| Crystal | Symmetry | Case | Method | Remark | Result |
|---|---|---|---|---|---|
| Nb5Si3 | #140 | Au_Nb (11-fold site), with 10% gold | HSE06 hybrid DFT | - | density of states within about 0.4 eV of the Fermi level 0.335 states/eV per atom |
| Zr3TaW8 | #156 | - | GGA-PBEsol | - | density of states within about 0.4 eV of the Fermi level 0.556 states/eV per atom; energy of mixing from TaW2 and ZrW2 in the P63/mmc structure -8.236 meV/atom |
| ScGe | #11 | - | r2SCAN meta-GGA | - | density of states within about 0.4 eV of the Fermi level 0.473 states/eV per atom; shear modulus (Hill average) 64.04 GPa; Young's modulus (Hill average) 157.5 GPa; Poisson's ratio (Hill average) 0.230; longitudinal speed of sound in a polycrystal 5.970 km/s; transverse speed of sound in a polycrystal 3.536 km/s |
| Ca2Pt2Ga | #2 | Li_Ga, 1/6 substitution | HSE06 hybrid DFT | - | density of states within about 0.4 eV of the Fermi level 0.305 states/eV per atom |
| Ti2CuAl3 | #156 | - | HSE06 hybrid DFT | - | density of states within about 0.4 eV of the Fermi level 0.494 states/eV per atom |
| Ta3AsP2 | #187 | Bi_P, 1/8 substitution | revTPSS | - | density of states within about 0.4 eV of the Fermi level 0.215 states/eV per atom |
| Pd13Au3 | #38 | Ni_Pd (site 1 of 7), 1/26 substitution | GGA-PBEsol | - | density of states within about 0.4 eV of the Fermi level 1.463 states/eV per atom; largest spin moment on one atom 0.974 μB |
| Ta4Mo3 | #191 | - | HSE12s+SOC | - | density of states within about 0.4 eV of the Fermi level 0.662 states/eV per atom |
| SrAuSi | #156 | neutral V_Au, cell size N_atoms = 54 | vdW-DF3-opt1 | - | density of states within about 0.4 eV of the Fermi level 0.577 states/eV per atom |
| Ba3Ru2O7 | I4/mmm | Cl substituting for O (site 2 of 3), 7.14% Cl | GGA-PBEsol | - | density of states within about 0.4 eV of the Fermi level 0.599 states/eV per atom; spin polarisation near the Fermi level 2.42 %; net spin moment of the cell 1.911 μB; largest spin moment on one atom 1.006 μB |
| monteponite (CdO) | - | - | r2SCAN meta-GGA | doubtful: the average over energy may be far from the value at the Fermi level itself, and can even change the other way | density of states within about 0.4 eV of the Fermi level 0.147 states/eV per atom |
| HfNi4Al3 | #166 | - | SOGGA | - | density of states within about 0.4 eV of the Fermi level 0.506 states/eV per atom |
| La2AsSe | #141 | neutral V_La, cell size N_atoms = 32 | HSE06 hybrid DFT | - | density of states within about 0.4 eV of the Fermi level 0.257 states/eV per atom |
| CrRhPtPd | #99 | Mn_Cr, 1/8 substitution | HSEsol | - | density of states within about 0.4 eV of the Fermi level 0.508 states/eV per atom; spin polarisation near the Fermi level 1.68 %; net spin moment of the cell 0.466 μB; largest spin moment on one atom 3.900 μB |
| MgTiAuAg | #216 | Cu_Ag, 1/8 substitution | r2SCAN meta-GGA | - | density of states within about 0.4 eV of the Fermi level 0.570 states/eV per atom |
| Zr3GeSi | #12 | neutral V_Zr (next to 4 Ge and 2 Si), cell size N_atoms = 30 | GGA-PBEsol | - | density of states within about 0.4 eV of the Fermi level 0.707 states/eV per atom |
| L12 VCo3 | - | Ge_V, 1/8 substitution | SOGGA | - | density of states within about 0.4 eV of the Fermi level 1.070 states/eV per atom |
| LiSr3IrO6 | R-3c | - | r2SCAN meta-GGA | - | density of states within about 0.4 eV of the Fermi level 0.311 states/eV per atom; spin polarisation near the Fermi level -94.35 %; largest spin moment on one atom 0.957 μB |
| Si6CSn4Ge | #1 | Sb_Sn (site 2 of 4), 1/12 substitution | r2SCAN meta-GGA | - | density of states within about 0.4 eV of the Fermi level 0.160 states/eV per atom |
| MoSn5 | #140 | - | HSEsol | - | density of states within about 0.4 eV of the Fermi level 0.200 states/eV per atom |
| Ti4P3 | #220 | As_P, 1/12 substitution | r2SCAN meta-GGA | - | density of states within about 0.4 eV of the Fermi level 0.670 states/eV per atom |
| WNi3 | Pm-3n | Pt substituting for Ni, 8.33% Pt | GGA-PBEsol | - | density of states within about 0.4 eV of the Fermi level 0.394 states/eV per atom |
| RuRh4Pt7 | #164 | Cu_Pt (site 1 of 4), with 14.3% copper | HSE06 hybrid DFT | - | density of states within about 0.4 eV of the Fermi level 1.038 states/eV per atom |
| W3MoGeSi7 | #44 | Nb_W (next to 1 Ge and 9 Si), 1/9 substitution | GGA-PBEsol | - | density of states within about 0.4 eV of the Fermi level 0.188 states/eV per atom |